Q: What does r2SCAN meta-GGA give for a Zn atom (bonded to 4 O; 3.59 Å from the defect) at an O vacancy (charge +2; the missing O was bonded to 1 In, 1 Ga and 1 Zn; nearest metals Zn at 1.9 Å, In at 2.2 Å, Zn at 2.5 Å, Ga at 3.1 Å and Zn at 3.4 Å) in a-InGaZnO$_4$ obtained at a quenching rate of 270 K ps⁻¹ (remark: not checked against measurements; a learned potential made the glass; includes a lasting rearrangement of the glass; without the cell's charged background, about 0.2 eV higher per unit of positive charge; with the core hole its sign may differ)?
A: The Zn 1s binding energy shift without final-state effects, relative to the Zn average in the defect-free film is 0.30 eV and the ΔE$_B$(Zn 1s, initial state) with respect to the same site in the defect-free cell is 0.28 eV.

Task: estimate the DD-PBE0 on HSE06 geometries result for Ge on Al's site next to Mg on Al's site in alpha-Al2O3 (space group R-3c) (charge -1, spin 1/2, about C3 symmetry, nucleus: Ge with 6 O at 2.02 to 2.04 Å, part of the defect and with the most spin) (remark: this charge is never the stable one).
Answer: ⁷³Ge quadrupolar coupling constant 6.92 MHz and integrated spin magnetization in the atom's Voronoi volume 0.408 electrons

Q: What does HSE06 hybrid DFT give for an yttrium-for-zirconium substitution in monoclinic zirconium(IV) oxide (net spin 2 μB at charge +1 and 1 μB at charge 0, in a metastable form at charge +1) (remark: the same atoms are lower as another defect; the host also self-traps holes; from an extrapolated curve; such barriers missed their lab check, and real ones can be far lower)?
A: The classical hole-capture energy barrier from the crossing of the configuration-coordinate curves, initial charge 0 is 0.16 eV and the activation barrier for capture of a hole at charge 0, Marcus model is 0.17 eV.

Q: What does HSE06 on r2SCAN+rVV10 geometries give for 2H-WSe$_2$ (P63/mmc) with a substitutional P_Se density of 6.7×10²⁰ cm⁻³ (2.08% of the Se sublattice) (bulk layered crystal, periodic array of neutral dopants, at the undoped r2SCAN+rVV10 lattice, no spin-orbit coupling) (remark: not checked against measurements)?
A: The shift of the valence band maximum on doping, referenced to the host atomic cores is 0.175 eV, the spectral weight retained by the valence band edge is 88 %, the phosphorus character of the valence band edge is 5.8 %, the host-core-aligned shift of the conduction band minimum (CBM) with doping is 0.038 eV, the spectral weight retained by the conduction band edge is 99 % and the P character of the CBM is 0.2 %.

Task: estimate the harmonic transition-state theory on RPBE//rev-vdW-DF2 result for the reaction Al(EtCp)(CH3)2* → Al(CH3)2* + (EtCp)* on Al-terminated NiAl(100) (remark: no saddle, as the path falls straight to the products).
Answer: common logarithm of the rate constant of the back reaction in s⁻¹ per site, at 300 °C and unit coverages 4.0 and log10 of the fraction of gas-phase collisions with the surface that lead to reaction at 300 °C 0.0

Q: What does r2SCAN ΔSCF on r2SCAN+rVV10 geometries give for a surface Hf atom (bonded to H and 6 O; 1.1 Å below the adsorbate-free surface's top heavy atom) beside reacted trisilylamine (split into H8NSi3 (on Hf and O) and H (on Hf)) on bare monoclinic HfO2(001) (coverage 0.95 per nm²) (remark: its lab check passed, but had no case like this; the surface is metastable, as it has a lower form; other products may be lower; less sure for a transition metal in a compound)?
A: The Hf 4f7/2 binding energy shift relative to the substrate peak is 0.00 eV, the initial-state contribution to the Hf 4f7/2 core-level shift relative to the substrate peak is -0.04 eV and the relaxation contribution to the Hf 4f7/2 chemical shift with respect to the substrate peak is 0.04 eV.

Task: estimate the RPBE//r2SCAN+rVV10 result for the reaction S(g) → S(surface) on Cu(100) surface carrying 3.9 adsorbed sulfur atoms per nm², with no termination before adsorption (1.01 nm² cell) (remark: r2SCAN+rVV10 missed its lab check).
Answer: average ΔE of reaction over the coverage range from zero to the present coverage -4.38 eV

Q: What does RPBE at r2SCAN's lattice give for C on B's site next to Si on B's site in BN (space group F-43m) (charge 0, Cs symmetry, atom: the defect's C, with 3 N and 1 Si as neighbours)?
A: The Einstein wavenumber ν̃_E in the stiffest direction with the remaining atoms held fixed is 979 1/cm.

Q: What does rev-vdW-DF2 give for the reaction AlH(CH$_3$)$_2$Cl* → AlH(CH$_3$)Cl* + CH$_3$* on Al/Cu-terminated θ-CuAl$_2$(101) (remark: this method missed its lab check; a bond is so stretched that an adsorbate may be little more than its pieces; the barrier may be far too high, as the path may not begin at the reactant's lowest pose)?
A: The forward activation barrier from the adsorbed reactant is 0.80 eV.

Task: estimate the r2SCAN ΔSCF on r2SCAN+rVV10 geometries result for a surface C atom (bonded to 3 C, and to Si of the adsorbate; 0.2 Å above the adsorbate-free surface's top heavy atom) beside reacted SiCl4 (split into Cl3Si (on C) and Cl (on C)) on (2×1)-reconstructed bare diamond(100) surface with unbuckled dimers (coverage 0.99 per nm²) (remark: its lab check passed, but had no case like this; other products may be lower).
Answer: E$_B$(C 1s) (adsorbate-free surface E$_{vac}$ = 0, calibrated to one experimental line) 290.75 eV, C 1s binding energy shift relative to the substrate peak -0.20 eV, initial-state contribution to the C 1s core-level shift relative to the substrate peak 0.12 eV and relaxation contribution to the C 1s chemical shift with respect to the substrate peak -0.32 eV

Task: estimate the harmonic transition-state theory on RPBE//rev-vdW-DF2 result for the reaction Ru(C6H6)(tmm)* → Ru(C6H6)* + tmm* on Ru(0001) precovered with 7.5 NH per nm² (1.59 nm² cell, tmm: trimethylenemethane) (remark: the layer has a lower arrangement that the search missed; the barrier may be too high, as the path starts above the reactants' lowest state; may be too fast, as any rise to the separated fragments isn't counted; the reactant is unbound in this method, so this means little).
Answer: log10 of the forward rate coefficient in s⁻¹ at 200 °C -11.2, log10 of the forward rate coefficient in s⁻¹ at 300 °C -7.1 and log10 of the forward rate coefficient in s⁻¹ at 400 °C -4.3

Q: What does r2SCAN+rVV10 give for Ru(EtCp)2 adsorbed on bare Si0.5Ge0.5(100), with buckled dimers (p(2×2)) (coverage 0.82 per nm², intact) (remark: partly dissociated, with a bond stretched by over 18%; one random arrangement of the alloy)?
A: The Q$_{Bader}$(adsorbate), net is -0.55 e and the vacuum level shift upon adsorption is -1.12 eV.

Task: estimate the transition-state theory on r2SCAN+rVV10 result for the reaction Si-N + H2S → Si-SH + H-N of one molecule with one Si-N bond in vitreous Si$_2$N$_2$O (at one 1.75 Å bond picked as typical, with the attacked Si bonded to 1 O and 3 N, and the leaving N to 3 Si at angles of 87° and 134° to the bond) (remark: not checked against measurements; a learned potential made the glass; the attacked bond doesn't fully break; no tunnelling or back reaction).
Answer: log10 of the pre-exponential factor in s⁻¹ at 900 °C, including the zero-point contribution 12.5

Q: What does ωB97X-D3(BJ) give for the NiCl$_2$ + SiH$_2$I$_2$ → NiClI + SiH$_2$ClI TS (ligand exchange, gas phase) (triplet path)?
A: The r(Si–Cl) for the bond being formed is 2.28 Å and the MBO(Si···Cl) for the bond being formed is 0.75.

Q: What does HSE06 hybrid DFT give for an As monovacancy near the interface of HfO$_2$-capped, Ga-terminated GaAs(001) (7.6 Å into the GaAs from interface 1, the upper cation-terminated (001) face of GaAs against HfO2, at a site bonded to 4 Ga) (remark: one site in one model; a metastable level; this method missed its lab check)?
A: The trap energy E$_T$ − E$_v$ in GaAs band-edge reference, vertical transition +1 → 0 is 1.18 eV, the Franck-Condon shift in the final state of the +1 → 0 charge transition is 0.50 eV, the trap energy E$_T$ − E$_v$ in GaAs band-edge reference, vertical transition 0 → +1 is 0.23 eV, the Franck-Condon shift in the final state of the 0 → +1 charge transition is 0.44 eV and the ΔQ (+1/0) is 6.1 amu^½ Å.

Task: estimate the result of a mean-field microkinetic model on optB88-vdW//rev-vdW-DF2 (worse than guessing on published processes) for three-reactant thermal ALD of cobalt on the Co(0001) facet, with a CoH(PF$_3$)$_4$ dose, then an O$_2$ dose, then a NH$_3$ dose (doses: 10 Pa for 2 s then 100 Pa for 10 s then 100 Pa for 10 s, with 5 s purges) (remark: this model missed its lab check; unlimited, CVD-like growth from an endless supply of gas, with solid Co2P favoured; not yet steady).
Answer: net areal density of Co atoms added per cycle at 200 °C 53 atoms/nm²

Task: estimate the RPBE//rev-vdW-DF2 result for CH$_3$CCH$_2$ on a NiSi(010) surface terminated by both Ni and Si atoms (indexed with b < a < c) (remark: the same calculation in rev-vdW-DF2 missed its lab check).
Answer: formation energy with CH$_4$(g) and H$_2$(g) as reference states 2.92 eV

Task: estimate the r2SCAN-D4//ωB97X-D3(BJ) result for the reactant complex of the gas-phase silylation Cu(iPr-amd) + SiH2Cl2 → Cu(SiHCl2) + HiPr-amd (singlet; HiPr-amd: N,N'-diisopropylacetamidine, iPr-amd: N,N'-diisopropylacetamidinate) (remark: not checked against measurements).
Answer: H − H(separated reactants) at 298 K -131.0 kJ mol⁻¹

Task: estimate the r2SCAN meta-GGA result for an O atom (bonded to 1 In and 3 Zn; to 2 In and 2 Zn without the defect; 3.20 Å from the defect) at an O vacancy holding one H (charge +1; as H on metal; the missing O was bonded to 1 In and 3 Zn; nearest metals Zn at 2.0 Å, Zn at 2.1 Å, In at 2.4 Å, Zn at 2.8 Å and Zn at 3.4 Å) in amorphous In-Zn mixed oxide with a molar In-to-Zn ratio of 1:3 (remark: such values missed their lab check; a learned potential made the glass).
Answer: ¹⁷O quadrupole coupling constant (C_Q) -1.64 MHz and quadrupolar asymmetry 0.38

Q: What does HSE06 at r2SCAN's lattice give for a sulfur-for-carbon substitution neighboring interstitial carbon in 4H-carborundum (space group P6$_3$mc) (4H polytype, charge +1, C1 symmetry, local vibrational mode: the 2nd highest of 2 found about its light atoms, mainly a stretch of Si-C) (remark: may lie within the host's longitudinal optical band)?
A: The harmonic frequency ω is 987 1/cm.

Q: What does r2SCAN meta-GGA give for an O atom (bonded to 3 Ga; to 2 Ga without the defect; 2.56 Å from the defect) at an O vacancy with one H 2.1 Å away (charge -1; as H on metal; the missing O was bonded to 3 Ga; the metals nearest to the vacant site are Ga at 1.5 Å, Ga at 1.6 Å, Ga at 2.1 Å, Ga at 3.2 Å and Zn at 3.3 Å) in amorphous Ga-Zn mixed oxide with a molar Ga-to-Zn ratio of 5:1 (remark: such values missed their lab check; a learned potential made the glass; metals trap two of the electrons)?
A: The ¹⁷O quadrupole coupling constant (C_Q) is 5.08 MHz and the quadrupolar asymmetry is 0.07.

Task: estimate the TASK on r2SCAN+rVV10 geometries result for 2H-MoS$_2$ (P63/mmc) with a substitutional Te_S density of 7.7×10²⁰ cm⁻³ (2.08% of the S sublattice) (bulk layered crystal, periodic array of neutral dopants, at the undoped r2SCAN+rVV10 lattice, no spin-orbit coupling) (remark: not checked against measurements).
Answer: energy of the conduction valley at K relative to the valley between Γ and K (undoped host) -0.072 eV and change on doping in the energy of the conduction valley at K relative to the valley between Γ and K 0.055 eV

Task: estimate the rev-vdW-DF2//r2SCAN+rVV10 result for the reaction Cl* + H* → HCl(g) (recombinative desorption) at two top atoms that face each other across a trough (Ga-Cl and N-H) on otherwise clean (10$\bar{1}$0)-oriented GaN surface (1.32 nm² cell) (remark: not checked against measurements).
Answer: net reaction energy to the desorbed, separated products 2.62 eV

Q: What does DFT-LDA give for rutile TiO2 with 4 Sb for Ti and 1 Ti vacancy in 12 formula units (lowest arrangement found, stress-free, space group Pmm2, the ideal rutile cell's axes a ≤ b, single domain at 0 K and fixed strain) (remark: the same calculation in r2SCAN+rVV10 missed its lab check; the rutile cell can't hold a distortion that may lower it; the cell is polar, so this may be a frozen ferroelectric's response; undoped rutile TiO2 comes out much too soft)?
A: The large-signal permittivity along b over ±1 MV/cm is 68.1, the b-axis polarization induced by an electric field of 1 MV/cm is 5.94 μC cm⁻² and the W$_{st}$ (1 MV/cm, E ∥ b) is 2.73 J/cm³.

Q: What does RPBE//r2SCAN+rVV10 give for the reaction Ga(C2H5)2* → GaC2H5* + H* + C2H4(g) (β-hydride elimination; the group's β H atom goes to a surface In atom that is bonded to its site) at two bonded surface atoms (In-H and As-Ga(C2H5)2) on otherwise clean (110)-oriented InAs surface (1.57 nm² cell) (remark: not checked against measurements)?
A: The forward activation energy is 1.63 eV and the reverse reaction barrier relative to the adsorbed product state is 0.57 eV.

Q: What does harmonic transition-state theory on r2SCAN+rVV10//rev-vdW-DF2 give for the reaction MoH2(Cp)* → MoH(Cp)* + H* on Si-terminated Mo5Si3(110) (remark: the same calculation in rev-vdW-DF2 missed its lab check on barriers)?
A: The log10 of the forward rate coefficient in s⁻¹ at 200 °C is 13.0, the log10 of the forward rate coefficient in s⁻¹ at 300 °C is 13.1, the log10 of the forward rate coefficient in s⁻¹ at 400 °C is 13.1 and the common logarithm of the rate constant of the back reaction in s⁻¹ per site, at 300 °C and unit coverages is 10.0.

Q: What does transition-state theory on RPBE with r2SCAN+rVV10's prefactor give for a single Cr adatom at a B step (with a triangular microfacet) of Ag(111) (remark: the same calculation in r2SCAN+rVV10 missed its lab check on barriers)?
A: The k$_{hop}$,down per path (T = 25 °C) is 1.7e+06 s⁻¹, the k$_{hop}$,down per path (T = 100 °C) is 2.8e+07 s⁻¹, the k$_{hop}$,down per path (T = 250 °C) is 6.9e+08 s⁻¹ and the k$_{hop}$,down per path (T = 400 °C) is 4e+09 s⁻¹.

Q: What does RPBE on r2SCAN geometries give for Sc migration by the vacancy mechanism in IrAl (space group Pm-3m) (on Al's site, paired with a vacancy of Al) (remark: not checked against measurements; activation energies built on it missed their lab check)?
A: The 3D migration barrier is 2.82 eV and the highest saddle-point energy for solute jumps, relative to the most stable solute–vacancy pair is 2.82 eV.

Q: What does PBEsol on HSE06 geometries give for a cadmium-for-gallium substitution neighboring an oxygen-for-phosphorus substitution in gallium monophosphide (GaP) (charge -1, spin 1/2, about C3v symmetry, nucleus: Ga with 4 P at 2.36 to 2.37 Å, 7.9 Å from the atom with the most spin, mean of 6 alike) (remark: this charge is never the stable one; probably depends on the cell's size)?
A: The integrated spin magnetization in the atom's Voronoi volume is 0.006 electrons.

Q: What does RPBE//r2SCAN+rVV10 give for the reaction 1/2 N2(g) → N(surface) on Si(100) slab with N surface coverage of 1.7 atoms per square nanometre, built from the bare p(2×2) surface with buckled dimers (1.18 nm² cell) (remark: r2SCAN+rVV10 missed its lab check on metals; a rebuilt layer, which a real surface needn't reach)?
A: The average ΔE of reaction over the coverage range from zero to the present coverage is -0.69 eV.

Task: estimate the LAK on r2SCAN geometries result for an O atom (bonded to 2 In, 1 Ga and 1 Zn at 1.91 to 2.32 Å) in In-Ga-Zn oxide (amorphous, 10:1:1 metal atomic ratio) (defect-free, quenched sample 7) (remark: such values missed their lab check; a learned potential made the glass).
Answer: ¹⁷O quadrupole coupling constant (C_Q) -2.42 MHz

Q: What does r2SCAN+rVV10//rev-vdW-DF2 give for solid C8H24B2N2 (SMILES CC(C)(C)[NH+]1[BH2-][NH+](C(C)(C)C)[BH2-]1) (molecular crystal, space group Pbca, 4 formula units per primitive cell) (remark: the same calculation in rev-vdW-DF2 missed its lab check on differences between like compounds; melting and decomposition are ignored)?
A: The log10 VP (Pa, 25 °C) is -0.8, the log10 VP (Pa, 50 °C) is 0.4, the log10 VP (Pa, 100 °C) is 2.4, the log10 VP (Pa, 150 °C) is 3.9 and the T$_{sub}$(P$_{vap}$ = 1 Torr) is 365 K.